Computed values

Q: What does r²SCAN give for Ac4SbS3 (R-3m)?
A: The net magnetic moment is 0.00 μB per atom.

Task: estimate the r²SCAN result for ScTaRu2 (Fm-3m).
Answer: net magnetic moment 0.00 μB per atom

Task: estimate the optB86b-vdW result for CsK8Br (R3m).
Answer: net magnetic moment 0.00 μB per atom

Q: What does r2SCAN+U give for Ca2V2O7 (calcium pyrovanadate) (P2_1/c)?
A: The net magnetic moment is 0.00 μB per atom.

Q: What does r2SCAN+rVV10 give for InSbSe (Pm)?
A: The net magnetic moment is 0.00 μB per atom.

Q: What does r2SCAN+rVV10 give for KMn2HTe2 (Pmmn)?
A: The net magnetic moment is 0.00 μB per atom.

Q: What does r2SCAN+rVV10 give for HfOS (hafnium oxysulfide) (R3m)?
A: The net magnetic moment is 0.00 μB per atom.

Task: estimate the r²SCAN result for HfO2 (hafnium(IV) oxide) (Pnma).
Answer: net magnetic moment 0.00 μB per atom

Q: What does r²SCAN give for Bi4Ti3O12 (BIT) (R-3)?
A: The net magnetic moment is 0.00 μB per atom.

Task: estimate the r²SCAN result for Sr2Y4Bi3O4Te (P4/mmm).
Answer: net magnetic moment 0.00 μB per atom

Task: estimate the r²SCAN result for CsVN2 (Immm).
Answer: net magnetic moment 0.00 μB per atom

Q: What does r²SCAN give for Tl2Sb2O(AsO4)2 (P21/c)?
A: The net magnetic moment is 0.00 μB per atom.

Q: What does r²SCAN give for CaCdZnSb2 (P3m1)?
A: The net magnetic moment is 0.00 μB per atom.

Task: estimate the r2SCAN+rVV10 result for Lu2Pt2BiSb (I-42d).
Answer: net magnetic moment 0.00 μB per atom

Task: estimate the r²SCAN result for AgO (argentic oxide) (P4_2/m).
Answer: net magnetic moment 0.00 μB per atom

Task: estimate the r²SCAN result for AuSbS2 (P2_1/c).
Answer: net magnetic moment 0.00 μB per atom

Q: What does HSE06 give for AlSiCN (P3m1)?
A: The net magnetic moment is 0.00 μB per atom.

Task: estimate the r2SCAN+rVV10 result for Zr2N2S (P-3m1).
Answer: net magnetic moment 0.00 μB per atom

Q: What does HSE06 give for Ge3As4 (Pnma)?
A: The net magnetic moment is 0.00 μB per atom.

Task: estimate the r²SCAN result for NiS (P42/m).
Answer: net magnetic moment 0.00 μB per atom

Q: What does r²SCAN give for Si3B11 (Cm)?
A: The net magnetic moment is 0.00 μB per atom.

Task: estimate the PBEsol result for LaCd2ZnP3 (Cmcm).
Answer: net magnetic moment 0.00 μB per atom

Task: estimate the r2SCAN+rVV10 result for Pd5Cd5Sb (I4mm).
Answer: net magnetic moment 0.00 μB per atom

Q: What does r2SCAN+rVV10 give for La3BiO2Se (R3m)?
A: The net magnetic moment is 0.00 μB per atom.